Computed values

Compound, Space group, System, Method, Remark, Result
ferroelectric LiNbO3, R3c, La substituting for Nb (La_{Nb}), DFT (r2SCAN), -, "net atomic charge of La from Bader analysis, defect charge state +4 2.21 e; net atomic charge of La from Bader analysis, defect charge state +2 2.20 e; net atomic charge of La from Bader analysis, defect charge state -2 2.14 e"
LaF3 (0001) surface, -, "top La atom (originally bonded to 9 F) carrying 1 OiPr (the surface has 1 F fewer), lateral cell area of 1.33 nm²", r²SCAN+rVV10, -, Bader charge of the La atom 2.38 e; combined Bader charge of the ligands -0.71 e; outward relaxation of the La atom 0.04 Å; shortest bond length between the La atom and the surface 2.43 Å; number of bonds anchoring the lanthanum atom to the surface that remain 8
GeSi3, P-4m2, "La on Ge's site, an ordered alloy", DFT (r2SCAN), "may be far off, from a poor partition", "net atomic charge of La from Bader analysis, defect charge state +1 1.46 e; net atomic charge of La from Bader analysis, defect charge state 0 1.48 e; net atomic charge of La from Bader analysis, defect charge state -1 1.45 e"